Computed values

Task: estimate the GGA-PBE result for Co1 Cu1(11-20) surface (P-6m2) (5.0 Å film).
Answer: avg. NN distance rNN 2.392 Å, distance between the top and bottom atomic planes of the slab 3.713 Å and smallest interatomic separation 2.340 Å

Q: What does GGA-PBEsol give for Bi1 K1 S2(11-20) surface (R-3m) (10.2 Å film)?
A: The avg. NN distance rNN is 2.802 Å, the distance between the top and bottom atomic planes of the slab is 8.609 Å and the smallest interatomic separation is 2.617 Å.

Q: What does GGA-PBEsol give for Ge2 Si2 Ta1 Ti1(100) surface (C2) (6.4 Å film)?
A: The avg. NN distance rNN is 2.567 Å, the distance between the top and bottom atomic planes of the slab is 4.699 Å and the smallest interatomic separation is 2.499 Å.

Task: estimate the GGA-PBEsol result for ordered In₀.₄Ga₀.₄Al₀.₂P(010) surface (Imm2) (7.9 Å film).
Answer: avg. NN distance rNN 2.381 Å, distance between the top and bottom atomic planes of the slab 6.506 Å and smallest interatomic separation 2.327 Å

Task: estimate the GGA-PBEsol result for C1 Fe2 Si1 Th1(100) surface (Cmcm) (5.8 Å film).
Answer: avg. NN distance rNN 2.047 Å, distance between the top and bottom atomic planes of the slab 3.937 Å and smallest interatomic separation 1.747 Å

Task: estimate the GGA-PBE result for the (11-20) surface of ZnHgSSe (P3m1) (8.3 Å film).
Answer: avg. NN distance rNN 2.398 Å, distance between the top and bottom atomic planes of the slab 6.657 Å and smallest interatomic separation 2.274 Å

Q: What does PBE+D3(BJ) give for a 2D slab of Cd1 Cl2 (P-4m2) (4 layers)?
A: The avg. NN distance rNN is 2.497 Å.

Q: What does GGA-PBE give for the (10-10) surface of HgS (P63mc) (7.4 Å film)?
A: The avg. NN distance rNN is 2.484 Å, the distance between the top and bottom atomic planes of the slab is 6.754 Å and the smallest interatomic separation is 2.435 Å.

Task: estimate the GGA-PBEsol result for C1 Hf1 N1 Ta1(11-20) surface (R3m) (7.9 Å film).
Answer: avg. NN distance rNN 2.120 Å, distance between the top and bottom atomic planes of the slab 6.365 Å and smallest interatomic separation 2.057 Å

Task: estimate the r²SCAN result for Be2 Na2 O3(001) surface (P2₁/c) (12.3 Å film).
Answer: avg. NN distance rNN 1.778 Å, distance between the top and bottom atomic planes of the slab 11.44 Å and smallest interatomic separation 1.522 Å

Q: What does GGA-PBE give for the (010) surface of Ni2AlAs (Pmc21) (11.4 Å film)?
A: The avg. NN distance rNN is 2.356 Å, the distance between the top and bottom atomic planes of the slab is 10.59 Å and the smallest interatomic separation is 2.270 Å.

Task: estimate the PBE+D3(BJ) result for a sheet of BiAlS3 (P3m1) (3 layers).
Answer: avg. NN distance rNN 2.425 Å, vertical distance between the top and bottom atoms 25.25 Å and average spacing between adjacent layers 9.392 Å

Q: What does r2SCAN+D3(BJ) give for a 2D slab of Te2 W1 (Pmn2₁) (2 layers)?
A: The avg. NN distance rNN is 2.744 Å, the vertical distance between the top and bottom atoms is 11.30 Å and the average spacing between adjacent layers is 7.151 Å.

Task: estimate the GGA-PBEsol result for Ge1 Ni1 Ti1(001) surface (Pnma) (3.5 Å film).
Answer: avg. NN distance rNN 2.396 Å, distance between the top and bottom atomic planes of the slab 2.306 Å and smallest interatomic separation 2.291 Å

Q: What does r²SCAN give for the (11-20) surface of wurtzite MgSe (P63mc) (6.3 Å film)?
A: The avg. NN distance rNN is 2.512 Å, the distance between the top and bottom atomic planes of the slab is 4.446 Å and the smallest interatomic separation is 2.487 Å.

Q: What does GGA-PBEsol give for Ga1 Mg1 O4 Sc1(11-20) surface (R3m) (6.6 Å film)?
A: The avg. NN distance rNN is 1.924 Å, the distance between the top and bottom atomic planes of the slab is 5.292 Å and the smallest interatomic separation is 1.850 Å.

Task: estimate the GGA-PBE result for Fe2 S3(0001) surface (R-3c) (11.7 Å film) (remark: doubtful).
Answer: avg. NN distance rNN 2.185 Å, distance between the top and bottom atomic planes of the slab 10.85 Å and smallest interatomic separation 2.079 Å

Task: estimate the r²SCAN result for matlockite-type BaFCl(100) surface (P4/nmm) (4.3 Å film).
Answer: avg. NN distance rNN 2.713 Å, distance between the top and bottom atomic planes of the slab 2.862 Å and smallest interatomic separation 2.545 Å

Task: estimate the GGA-PBE result for Au1 Co1 Ge2(100) surface (Pmn2₁) (3.6 Å film).
Answer: avg. NN distance rNN 2.361 Å, distance between the top and bottom atomic planes of the slab 2.688 Å and smallest interatomic separation 2.246 Å

Task: estimate the LDA result for Cr1 P1(11-20) surface (P6₃/mmc) (9.1 Å film) (remark: doubtful).
Answer: avg. NN distance rNN 2.215 Å, distance between the top and bottom atomic planes of the slab 7.745 Å and smallest interatomic separation 2.139 Å

Q: What does GGA-PBE give for Pb3 Y1(111) surface (Pm-3m) (17.0 Å film)?
A: The avg. NN distance rNN is 3.324 Å, the distance between the top and bottom atomic planes of the slab is 14.33 Å and the smallest interatomic separation is 3.218 Å.

Q: What does GGA-PBE give for the (10-10) surface of Pd2Si (P-62m) (5.7 Å film)?
A: The avg. NN distance rNN is 2.407 Å, the distance between the top and bottom atomic planes of the slab is 4.208 Å and the smallest interatomic separation is 2.391 Å.

Q: What does PBE+D3(BJ) give for a 2D slab of 1T-TiSe₂ (3 layers)?
A: The avg. NN distance rNN is 2.542 Å, the vertical distance between the top and bottom atoms is 14.97 Å and the average spacing between adjacent layers is 5.920 Å.

Task: estimate the r²SCAN result for C1 F1 K1 O3 Sr1(11-20) surface (P-6m2) (13.1 Å film).
Answer: avg. NN distance rNN 1.824 Å, distance between the top and bottom atomic planes of the slab 12.61 Å and smallest interatomic separation 1.261 Å